{"formula": "YScGa6N8", "sg": "#12", "xc": "r²SCAN", "formation energy [eV/atom]": -0.55}
{"formula": "NaYOS", "sg": "#25", "xc": "SevenNet-0+D3(BJ) (machine-learned potential)", "formation energy [eV/atom]": -2.15}
{"formula": "Ta2NbC3", "sg": "#190", "xc": "GGA-PBE", "remark": "doubtful: it includes the strain energy of another functional's geometry", "formation energy [eV/atom]": -0.12}
{"formula": "SrAl2TiO6", "sg": "#155", "xc": "rSCAN", "formation energy [eV/atom]": -3.06}
{"formula": "AuO2", "sg": "#227", "xc": "MACE-MPA-0 (machine-learned potential)", "formation energy [eV/atom]": 0.09}
{"formula": "LaWN3", "sg": "R3c", "xc": "GGA-PBE", "remark": "doubtful: it includes the strain energy of another functional's geometry", "formation energy [eV/atom]": -1.01}
{"formula": "corundum-type Mn2O3", "xc": "GGA-PBE", "remark": "not the ground state; doubtful: it includes the strain energy of another functional's geometry", "formation energy [eV/atom]": -1.67, "experiment": "Mn2O3 (cubic, Ia-3): formation enthalpy -958 kJ/mol (298 K)"}
{"formula": "Heusler LiRhGa2", "xc": "r²SCAN", "formation energy [eV/atom]": -0.58}
{"formula": "AuAgIn", "sg": "#160", "xc": "r²SCAN", "formation energy [eV/atom]": -0.02}
{"formula": "RbCoP3O9", "sg": "#188", "xc": "PBE+U", "formation energy [eV/atom]": -2.51}
{"formula": "WC-type VN", "xc": "BLYP", "remark": "doubtful: it includes the strain energy of another functional's geometry", "formation energy [eV/atom]": -1.04, "experiment": "VN (Fm-3m): formation enthalpy -217.2 kJ/mol (298 K)"}
{"formula": "InGa2P3", "sg": "#156", "xc": "GGA-PBEsol", "formation energy [eV/atom]": -0.30}
{"formula": "NaScZn4P4", "sg": "P2/m", "xc": "GGA-PBEsol", "formation energy [eV/atom]": -0.53}
{"formula": "Mo3Ir3Ge2Si", "sg": "P-6", "xc": "GGA-PBE", "remark": "doubtful: it includes the strain energy of another functional's geometry", "formation energy [eV/atom]": -0.20}
{"formula": "Pt2Mo-type VNi2", "sg": "#71", "xc": "vdW-DF", "remark": "doubtful: it includes the strain energy of another functional's geometry", "formation energy [eV/atom]": -0.19}
{"formula": "SnPtS4", "sg": "#156", "xc": "GGA-PBE", "remark": "doubtful: it includes the strain energy of another functional's geometry", "formation energy [eV/atom]": -0.34}
{"formula": "LaScFe4", "sg": "F-43m", "xc": "GGA-PBEsol", "formation energy [eV/atom]": -0.03}
{"formula": "CoAgAl2", "sg": "#123", "case": "in the ferromagnetic phase", "xc": "r²SCAN", "remark": "doubtful: it includes the strain energy of another functional's geometry", "formation energy [eV/atom]": -0.31}
{"formula": "Sc2CH2", "sg": "I-4m2", "xc": "r²SCAN", "formation energy [eV/atom]": -0.37}
{"formula": "AgAl2S4", "sg": "#139", "xc": "GGA-PBE", "formation energy [eV/atom]": -0.05}
{"formula": "TiMoS3Se", "sg": "#156", "xc": "r2SCAN+rVV10", "remark": "doubtful: it includes the strain energy of another functional's geometry", "formation energy [eV/atom]": -1.13}
{"formula": "Sn4Ge9Pb3", "sg": "#156", "xc": "PET-OMAD-S (machine-learned potential)", "formation energy [eV/atom]": 0.17}
{"formula": "SrMn3Ir4O12", "sg": "#204", "xc": "PBE+U", "formation energy [eV/atom]": -1.61}
{"formula": "ScBN2", "sg": "Cm", "xc": "GGA-PBE", "formation energy [eV/atom]": -0.99}
{"formula": "NiTa2P3F3", "sg": "Cm", "xc": "DFT-LDA", "formation energy [eV/atom]": -1.30}
{"formula": "Mo2Rh3", "sg": "#164", "xc": "MACE-MPA-0 (machine-learned potential)", "formation energy [eV/atom]": 0.09}
{"formula": "AlB3N3P", "sg": "#25", "xc": "SCAN", "remark": "doubtful: it includes the strain energy of another functional's geometry", "formation energy [eV/atom]": -0.68}
{"formula": "L12 Ni3Pt", "sg": "Pm-3m", "xc": "GGA-PBEsol", "formation energy [eV/atom]": -0.07}
{"formula": "BaCoPtGa2", "sg": "P21/c", "xc": "GGA-PBE", "formation energy [eV/atom]": -0.51}
{"formula": "ordered PbS0.125Te0.875", "sg": "#47", "xc": "GGA-PBE", "remark": "doubtful: it includes the strain energy of another functional's geometry", "formation energy [eV/atom]": -0.39}
{"formula": "ZrSi3C4", "sg": "#156", "xc": "GGA-PBEsol", "formation energy [eV/atom]": -0.08}
{"formula": "Ta2O3Se", "sg": "#156", "xc": "optB88-vdW", "formation energy [eV/atom]": -2.01}